DFT results

According to GGA-PBEsol, BiO4Rb2Sb (C2) (-1.5% axial strain in the [100] direction) has a static dielectric constant of 11.1.
According to rVV10, SbAsSSe2 (C2/m) (remark: doubtful: the cell and its end members may not have kept one structure) has an energy of mixing from Sb2SSe2 and As2SSe2 in the R-3m structure of 12.60 meV/atom.
According to SevenNet-l3i5 (machine-learned potential), AlLi8 (I4/mmm) (remark: doubtful: it relaxed to a cell whose proportions differ from the given one's by over 8%) has a formation energy of -0.05 eV per atom.
At the r²SCAN level, MgPdTe (F-43m) shows a lowest optical phonon at the zone centre (negative if imaginary) of 110.3 cm⁻¹.
According to r²SCAN, Li7TaO6 (R3) (-2.25% biaxial strain in the (11-20) plane) has a volume of 8.9 Å³ per atom.
According to HSE, PtSr4 (P2/m) (constrained to the Ba4Pt lattice) has a density of states within about 0.2 eV of the Fermi level of 0.662 states/eV per atom.
According to HSE, Ag2B2STe2Se (C2) has a calculated band gap of 1.59 eV.
According to r²SCAN, FHgRb (P4/nmm) has a lowest optical phonon at the zone centre (negative if imaginary) of 20.05 cm⁻¹.
At the PET-MAD-S 1.6 (machine-learned potential) level, Br3Cl2NbRb2Se (Fmm2) shows a highest zone-centre vibration of the computed cell of 341.9 cm⁻¹ and an energy of mixing from Rb2NbSeCl5 and Rb2NbSeBr5 in the I4mm structure of -2.928 meV/atom.
At the v2-sregTM level, BaLi2O4Ti (I-42m) (-0.75% axial strain in the [001] direction) shows a calculated band gap of 4.58 eV.
At the HSE level, ordered CdS0.4Se0.6 (Imm2) shows a calculated smallest direct gap of 1.679 eV.
At the HISS level, Ag3Cu2InSn2 (Amm2) (constrained to the Ag3AuCu2Sn2 lattice) shows a calculated band gap of 0.00 eV.